DFT results

t-phase Hf<sub>0.5</sub>Zr<sub>0.5</sub>O<sub>2</sub> (P42/nmc) with 6.25% Sr (cation-site basis) and 3.12% compensating O vacancies (O-site basis), ε<sub>xx</sub> = ε<sub>yy</sub> = +2% referred to the polar phase's (111) plane, this phase's own lowest-energy orientation, one SQS realization, Hf<sub>15</sub>Zr<sub>15</sub>Sr<sub>2</sub>O<sub>62</sub> by r2SCAN+rVV10 (remark: the tetragonal cell is distorted, and is tetragonal only on average) -> mean bond length around Sr 2.485 Å, effective coordination number around Hf 6.5, mean bond length around Hf 2.130 Å